Calculated properties

## cubic Mn (No. 217), (100)-oriented surface, terminated by 2 Mn, with 2 Mn and 4 Mn beneath
r²SCAN results
tensile surface stress averaged over directions: 0.3 N/m

## RbBiSiS4 (P21/c), (001) surface, ending in Rb over S
r²SCAN+rVV10 results
tensile surface stress averaged over directions: 0.1 N/m

## La2SnS5 (Pbam), (010) surface, ending in half a plane of SnS over S
r²SCAN results
tensile surface stress averaged over directions: 0.5 N/m

## hexagonal Ir6Sn5B2 (No. 189), (10-10)-oriented surface, Sn-terminated, with Sn and 2 Ir beneath
r²SCAN results
tensile surface stress averaged over directions: 0.3 N/m